Computed values

Calculations on monoclinic Ca₃RhCu (P2₁/m, No. 11) with PET-OMat-S (machine-learned potential) yield a heat of formation of -0.25 eV per atom.
Calculations on an ultrathin sheet of rhombohedral Cu₂SnCl₆ (R3, No. 146) (1 ML) with rVV10 yield a heat of formation of -0.81 eV per atom.
With LDA, we obtain for orthorhombic digallium pentatelluride (Cmc2₁, No. 36) (remark: doubtful: it includes the strain energy of another functional's geometry) a heat of formation of -0.17 eV per atom.
With HSE, we obtain for Hf2Fe3Sn (P63/mmc) (remark: doubtful: it includes the strain energy of another functional's geometry) a heat of formation of -0.11 eV per atom.
Calculations on orthorhombic ScNbB₃ (Cmcm, No. 63) with r²SCAN yield a heat of formation of -0.88 eV per atom.
With PET-OMAD-S (machine-learned potential), we obtain for In5AlP6 (R3) a heat of formation of -0.26 eV per atom.
With HSE, we obtain for MgZn3S2Te2 (Pm) (remark: doubtful: it includes the strain energy of another functional's geometry) a heat of formation of -0.80 eV per atom.
With HSE, we obtain for FeSN (Pmn21) a heat of formation of 0.07 eV per atom.
With HSE06+D3(BJ), we obtain for trigonal GaSF (P3m1, No. 156) (remark: doubtful: it includes the strain energy of another functional's geometry) a heat of formation of -1.60 eV per atom.
With r2SCAN+SOC, we obtain for trigonal BaSrZn₂Sn₂ (P3̄m1, No. 164) (remark: doubtful: it includes the strain energy of another functional's geometry) a heat of formation of -0.63 eV per atom.
With r2SCAN+SOC, we obtain for Ti5ReMo2 (Pmm2) a heat of formation of -0.11 eV per atom.
With HSE, we obtain for trigonal Ga₆P₅As (P31m, No. 157) a heat of formation of -0.50 eV per atom.